Calculations on V_As close to the interface of Al2O3 and As-terminated In0.5Ga0.5As(001) (distance into In0.5Ga0.5As from interface 1 of 9.7 Å, interface 1 being the upper (001) face of In0.5Ga0.5As with As termination, against Al2O3, neighbours 2 Ga + 2 In) with HSE (remark: one site in one model; a metastable level; this method missed its lab check) yield a trap energy ET − EV for the +3/+2 transition, with respect to the In0.5Ga0.5As valence band of 0.02 eV, an EC − Et (+3/+2, In0.5Ga0.5As) of 0.50 eV, a +3/+2 CTL referenced to the VBM of amorphous Al2O3 of 4.08 eV and an energy from the +3/+2 transition level up to the amorphous Al2O3 CBM of 1.36 eV.